Calculated properties

| Formula | Case | Theory | Remark | Core-level Ir 4f7/2 binding energy (from the Fermi level, calibrated to one measured line) [eV] | Core-level Ir 4f7/2 binding-energy shift (relative to the substrate's own line) [eV] |
|---|---|---|---|---|---|
| bare Ir(111) | surface Ir atom (bonded to 9 Ir, and to Al of the adsorbate; level with the adsorbate-free surface's top heavy atom; one of 2 alike) beside reacted AlHMe2 (split into CH3Al (on Ir), H (on Ir) and CH3 (on Ir)), coverage 0.98 per nm² | PBEsol ΔSCF on r2SCAN+rVV10 geometries | its lab check passed, but had no case like this; other products may be lower | 60.28 | -0.52 |